r2SCAN gives TiSi2 [Fddd, no. 70] (C54-type structure, setting with b < a < c, [011] tensile loading, remaining stresses relaxed to zero) (remark: past the first instability in r2SCAN) a stiffness of the softest long-wavelength acoustic wave (at 12.5% tensile strain) of -5.0 GPa and a stiffness of the softest long-wavelength acoustic wave (at 15% tensile strain) of -223.1 GPa.

r2SCAN gives TiN [Fm-3m] (under a constant hydrostatic tension of 2 GPa, in shear on (110) along [1-10], other stresses relaxed, stress and strain counted from the hydrostatic state) a stiffness of the softest long-wavelength acoustic wave (at 10.5% shear strain) of 126.7 GPa.

r2SCAN gives Pt [Fm-3m, no. 225] (under (110)[001] shear, all other stress components relaxed) (remark: a lower, probably false magnetic state was set aside) a stiffness of the softest long-wavelength acoustic wave (at 3.5% shear strain) of 13.4 GPa.

r2SCAN gives Rh [Fm-3m, no. 225] (tensile axis [111], superimposed isotropic tension held at 2 GPa, remaining stresses relaxed, with the hydrostatically expanded crystal as the stress and strain reference) (remark: run without spin, though a magnetic state lies lower at the highest stress) a stiffness of the softest long-wavelength acoustic wave (at 5% tensile strain) of 91.3 GPa and a stiffness of the softest long-wavelength acoustic wave (at 7.5% tensile strain) of 70.3 GPa.

r2SCAN gives Si [Fd-3m, no. 227] (isotropic in-plane tensile strain, (111) orientation, out-of-plane lattice spacing optimized) a stiffness of the softest long-wavelength acoustic wave (at 16% biaxial strain) of 27.4 GPa.

r2SCAN predicts that W [Im-3m] (under a constant hydrostatic pressure of 8 GPa, in shear on (112) along [-1-11], other stresses relaxed, stress and strain counted from the hydrostatic state) has a stiffness of the softest long-wavelength acoustic wave (at 17.5% shear strain) of 4.8 GPa.

r2SCAN gives Ir [Fm-3m, no. 225] (stretched along [100], otherwise unconstrained) a stiffness of the softest long-wavelength acoustic wave (at 10% tensile strain) of 131.4 GPa.

r2SCAN predicts that Ta [Im-3m, no. 229] ((112)[-1-11] shear at a constant hydrostatic pressure of 4 GPa, other stress components relaxed, stress and strain relative to the hydrostatic state) has a stiffness of the softest long-wavelength acoustic wave (at 10.5% shear strain) of 30.1 GPa and a stiffness of the softest long-wavelength acoustic wave (at 14% shear strain) of 17.7 GPa.

r2SCAN predicts that Mo [Im-3m, no. 229] (stretched along [110], otherwise unconstrained) has a stiffness of the softest long-wavelength acoustic wave (at 15% tensile strain) of 29.4 GPa and a stiffness of the softest long-wavelength acoustic wave (at 20% tensile strain) of 13.6 GPa.

r2SCAN predicts that GaAs [F-43m, no. 216] (under uniaxial compression along [110], all other stress components relaxed) has a stiffness of the softest long-wavelength acoustic wave (at 10% compressive strain) of 12.7 GPa and a stiffness of the softest long-wavelength acoustic wave (at 14% compressive strain) of 1.7 GPa.